First-principles data

Task: estimate the r2SCAN+rVV10 result for the reaction [C6H5N]H* + MoOCl4 → [C6H5N]MoCl4(OH)* at a full inhibitor layer of aniline (bound by aniline → C6H6N* + ½ H2; 2.7 per nm²) on clean W(110) surface (slab cell with a surface area of 1.48 nm²).
Answer: d(H–O) of the reacting pair at the TS 1.11 Å, d(Mo–N) of the reacting pair at the TS 3.74 Å and d(N–H) of the reacting pair at the TS 1.45 Å

Q: What does r2SCAN+rVV10 give for the reaction Ru(tmm)(CO)3 → C7H5O3Ru* + H* (by C-H scission; Ru(tmm)(CO)3 = tricarbonyl(trimethylenemethane)ruthenium) at a full inhibitor layer of ethanol (bound by EtOH + OH* → C2H5O* + H2O; 5.7 per nm²) on wurtzite CoO(0001) with 5.7 bridging OH per nm² (a model of cobalt's native oxide) (1.40 nm² cell) (remark: an unconfirmed saddle; the inhibitors move aside, over an unknown barrier)?
A: The d(H–O) of the reacting pair at the TS is 1.17 Å, the d(C–Co) of the reacting pair at the TS is 2.15 Å, the d(C–H) of the reacting pair at the TS is 1.52 Å and the d(O–Co) of the reacting pair at the TS is 2.09 Å.